Nb2TaSe6H3 (No. 8), Cm order with 33% unlike pairs by PET-OMAD-S (machine-learned potential) (remark: doubtful: it includes the strain energy of another functional's geometry) → relative energy vs. the Cm ordering with 67% heteroatomic pairs -0.079 meV/atom
Cu2MgSiS2TeSe (No. 1) by r2SCAN → relative energy vs. the Cm ordering with 67% heteroatomic pairs 12.28 meV/atom
NiCo2Fe3Mn6 (No. 9) by HSE06 (remark: doubtful: it includes the strain energy of another functional's geometry) → relative energy vs. the Cm ordering with 67% heteroatomic pairs 0.095 meV/atom
HgLi2SiS3Se (No. 8), Cm order with 50% unlike pairs by OFR2 (remark: doubtful: it includes the strain energy of another functional's geometry) → relative energy vs. the Cm ordering with 67% heteroatomic pairs 11.45 meV/atom
Cu2MgSiSSe3 (No. 8), Cm order with 50% unlike pairs by PBEsol+U (remark: doubtful: it includes the strain energy of another functional's geometry) → relative energy vs. the Cm ordering with 67% heteroatomic pairs 21.25 meV/atom
HgLi2SiSSe3 (No. 8), Cm order with 50% unlike pairs by PET-OMat-S (machine-learned potential) → relative energy vs. the Cm ordering with 67% heteroatomic pairs 5.226 meV/atom
ordered Cd0.4Zn0.6Se0.2S0.2Te0.6 (No. 8) by vdW-DF-C09 (remark: doubtful: it includes the strain energy of another functional's geometry) → relative energy vs. the Cm ordering with 67% heteroatomic pairs -7.389 meV/atom
Pd4Ni2Co6Fe3 (No. 1) by PET-OMat-S (machine-learned potential) → relative energy vs. the Cm ordering with 67% heteroatomic pairs -0.243 meV/atom
ordered Cd0.25Zn0.5Hg0.25Se0.75Te0.25 (No. 9) by SCAN0 (remark: doubtful: it includes the strain energy of another functional's geometry) → relative energy vs. the Cm ordering with 67% heteroatomic pairs 7.532 meV/atom
Cs3PSeS2 (No. 8), Cm order with 33% unlike pairs by r2SCAN → relative energy vs. the Cm ordering with 67% heteroatomic pairs 0.652 meV/atom
GaAgMg2Te3Se (No. 1) by AM05 (remark: doubtful: it includes the strain energy of another functional's geometry) → relative energy vs. the Cm ordering with 67% heteroatomic pairs 6.436 meV/atom
HgAg2SiSeTe3 (No. 8), Cm order with 50% unlike pairs by TPSS (remark: doubtful: it includes the strain energy of another functional's geometry) → relative energy vs. the Cm ordering with 67% heteroatomic pairs 78.67 meV/atom
Cu2CdSnS3Se (Cc) by r²SCAN-L (remark: doubtful: it includes the strain energy of another functional's geometry) → relative energy vs. the Cm ordering with 67% heteroatomic pairs 75.51 meV/atom
GaCd2LiSe3S (No. 8), Cm order with 50% unlike pairs by r2SCAN → relative energy vs. the Cm ordering with 67% heteroatomic pairs 26.34 meV/atom
Bi3Ga2AlCd3Te3 (No. 9) by r²SCANh (remark: doubtful: it includes the strain energy of another functional's geometry) → relative energy vs. the Cm ordering with 67% heteroatomic pairs -0.185 meV/atom
HgCu2SiSeTe3 (No. 9) by HSE06 (remark: doubtful: it includes the strain energy of another functional's geometry) → relative energy vs. the Cm ordering with 67% heteroatomic pairs 113.6 meV/atom